DFT results

compound  symmetry  functional  free-carrier plasma frequency [eV]  square root of the mean-square Fermi velocity [×10⁵ m/s]  ρλ [×10⁻¹⁶ Ω m²]  minimum plasma energy ħω_p [eV]  ħω_p (max) [eV]  resistivity–mean free path product along the best axis [×10⁻¹⁶ Ω m²]
In2Pd4Zr3  P-3m1  r²SCAN  2.15  2.51  29.9  2.06  2.32  28.8